DFT results

DD-r²SCAN run on wurtzite beryllium oxide, Be vacancy defect, total magnetic moment 3 μB for q = +1 and 2 μB for q = 0 (remark: such values missed their lab check) finished: vertical emission energy if radiative (electron capture at charge +1) = 8.06 eV, vertical photoionization energy (electron release from charge 0) = 10.70 eV, vertical emission energy if radiative (hole capture at charge 0) = 1.01 eV, vertical photoionization energy (hole release from charge +1) = 3.65 eV
r2SCAN meta-GGA run on zinc-blende indium phosphide, substitutional Tc on the In site, total magnetic moment 2 μB for q = +2 and 1 μB for q = +1 (remark: one charge would lose its carrier to a band; such energies were too low in their lab check) finished: vertical emission energy if radiative (electron capture at charge +2) = 0.97 eV, vertical photoionization energy (hole release from charge +2) = 0.06 eV
HSE06 hybrid DFT run on hexagonal La2O3 (space group P-3m1), Sn on La's site, net spin 1 μB at charge 0 and 0 μB at charge -1 (remark: one charge is never the lowest (negative U); the host also self-traps holes; such energies were too low in their lab check) finished: vertical emission energy if radiative (hole capture at charge -1) = 1.39 eV, vertical photoionization energy (hole release from charge 0) = 3.93 eV
HSE06 hybrid DFT run on IGZO (space group No. 10), substitutional Hf on the In site next to a Ga vacancy defect, cations ordered, In site, first shell of 6 O with mean distance 2.19 Å, m_tot = 2 μB at q = 0 and 1 μB at q = -1 (remark: one charge is never the lowest (negative U); such energies were too low in their lab check) finished: vertical emission energy if radiative (electron capture at charge 0) = 0.73 eV, vertical photoionization energy (electron release from charge -1) = 2.74 eV, vertical emission energy if radiative (hole capture at charge -1) = 0.28 eV, vertical photoionization energy (hole release from charge 0) = 2.29 eV
HSE06 hybrid DFT run on m-hafnium oxide, substitutional Ba on the Hf site next to substitutional F on the O site, O site type: 3 × Hf at mean 2.08 Å, spin polarization 1 μB at q = 0 and 0 μB at q = -1 (remark: one charge is never the lowest (negative U); such energies were too low in their lab check) finished: vertical emission energy if radiative (electron capture at charge 0) = 2.73 eV, vertical photoionization energy (electron release from charge -1) = 5.56 eV
HISS run on ordered Hf0.5Zr0.5O2 (space group No. 7), substitutional Y on the Zr site next to an O vacancy defect, 1Hf+2Zr-coordinated O site (mean 2.11 Å), net spin polarization 1 μB in the 0 charge state and 0 μB in the -1 charge state, -1 state taken in its metastable configuration (remark: the pair isn't bound at some charges; the host also self-traps holes; such values missed their lab check) finished: vertical emission energy if radiative (hole capture at charge -1) = 4.13 eV, vertical photoionization energy (hole release from charge 0) = 6.05 eV
r2SCAN meta-GGA run on 4H-SiC (space group P63mc), S on C's site next to interstitial C, on the quasi-cubic site of C, net spin 1 μB at charge +3 and 0 μB at charge +2, in a metastable form at charge +2 (remark: the pair isn't bound at some charges; such energies were too low in their lab check) finished: vertical emission energy if radiative (electron capture at charge +3) = 1.58 eV, vertical photoionization energy (hole release from charge +3) = 1.03 eV
r2SCAN meta-GGA run on rock-salt magnesium oxide, Mg vacancy defect, total magnetic moment 1 μB for q = -1 and 0 μB for q = -2 (remark: less sure for a partly filled level; such energies were too low in their lab check) finished: vertical emission energy if radiative (electron capture at charge -1) = 4.47 eV, vertical photoionization energy (hole release from charge -1) = 1.23 eV
DD-r²SCAN run on α-quartz SiO2 (space group P3221), P on Si's site next to Sn on Si's site, net spin 0 μB at charge +1 and 1 μB at charge 0 (remark: such values missed their lab check) finished: vertical emission energy if radiative (electron capture at charge +1) = 1.89 eV, vertical photoionization energy (electron release from charge 0) = 6.28 eV, vertical emission energy if radiative (hole capture at charge 0) = 4.30 eV, vertical photoionization energy (hole release from charge +1) = 8.69 eV
HSE06 hybrid DFT run on beta-Ga2O3 (space group C2/m), Ti on Ga's site next to a vacancy of O, on the Ga site with 6 O neighbours at a mean 2.00 Å and the O site with 4 Ga neighbours at a mean 2.01 Å, net spin 1 μB at charge +2 and 0 μB at charge +1, in a metastable form at charge +1 (remark: one charge is never the lowest (negative U); it has rearranged away from the named sites; the pair isn't bound at some charges; the host also self-traps holes; such energies were too low in their lab check) finished: vertical emission energy if radiative (hole capture at charge +1) = 1.24 eV
DD-r²SCAN run on 2H-aluminum nitride, substitutional W on the Al site, total magnetic moment 2 μB for q = +1 and 3 μB for q = 0 (remark: the spin is unsure; such values missed their lab check) finished: vertical emission energy if radiative (electron capture at charge +1) = 1.27 eV, vertical photoionization energy (electron release from charge 0) = 3.33 eV, vertical emission energy if radiative (hole capture at charge 0) = 3.32 eV, vertical photoionization energy (hole release from charge +1) = 5.38 eV
HSE06 hybrid DFT run on tetragonal strontium titanate, substitutional Pt on the Ti site, total magnetic moment 1 μB for q = +1 and 0 μB for q = 0 (remark: depends on the cell's size; may include a distortion of the host itself; such energies were too low in their lab check) finished: vertical emission energy if radiative (electron capture at charge +1) = 1.94 eV, vertical photoionization energy (hole release from charge +1) = 1.41 eV
HISS run on bixbyite indium oxide, substitutional N on the O site, total magnetic moment 0 μB for q = +5 and 1 μB for q = +4 (remark: it has rearranged away from the named sites; an unsure charge correction; the same atoms are lower as another defect; such values missed their lab check) finished: vertical emission energy if radiative (electron capture at charge +5) = 1.41 eV
HISS run on BN (space group F-43m), interstitial B, net spin 0 μB at charge +1 and 1 μB at charge 0, in a metastable form at charge 0 (remark: such values missed their lab check) finished: vertical emission energy if radiative (electron capture at charge +1) = 1.00 eV, vertical photoionization energy (electron release from charge 0) = 2.49 eV, vertical emission energy if radiative (hole capture at charge 0) = 4.16 eV, vertical photoionization energy (hole release from charge +1) = 5.65 eV
HISS run on corundum (alumina), interstitial Ta atom, total magnetic moment 2 μB for q = +1 and 1 μB for q = 0 (remark: such values missed their lab check) finished: vertical emission energy if radiative (electron capture at charge +1) = 0.27 eV, vertical photoionization energy (electron release from charge 0) = 3.45 eV, vertical emission energy if radiative (hole capture at charge 0) = 5.99 eV, vertical photoionization energy (hole release from charge +1) = 9.18 eV
HISS run on wurtzite gallium nitride, substitutional Li on the Ga site next to an interstitial F atom, total magnetic moment 0 μB for q = +1 and 1 μB for q = 0 (remark: the same atoms are lower as another defect; the spin is unsure; may be a broken-symmetry spin state; such values missed their lab check) finished: vertical emission energy if radiative (electron capture at charge +1) = 2.28 eV, vertical photoionization energy (hole release from charge +1) = 1.78 eV